DFT results

| Compound | Space group | Method | Result | experiment |
|---|---|---|---|---|
| double perovskite InO$_6$SbSr$_2$ | - | GGA-PBE | D$_{calc}$ 6.08 g cm⁻³; formation energy ΔE$_{cp}$ relative to the most competing phases -35 meV per atom; energy of cohesion 4.83 eV/atom | InO6SbSr2 (cubic, Fm-3m): density = 6.34 g/cm³ |
| Eu$_2$H$_6$Os | I4/mmm | r²SCAN | net spin moment 1.56 Bohr magnetons per atom | - |
| BBeNb | P-6m2 | GGA-PBE | D$_{calc}$ 6.18 g cm⁻³; formation energy ΔE$_{cp}$ relative to the most competing phases -98 meV per atom; energy of cohesion 6.33 eV/atom; density of states at the Fermi level 0.09 per eV per atom | - |
| CuO$_5$Ti$_2$ | C2/c | r2SCAN+U | largest atomic magnetic moment 0.65 μB; magnetisation μ$_{0M}$ 0.00 T; E(lowest non-FM order) − E(FM) -18 meV per magnetic atom | - |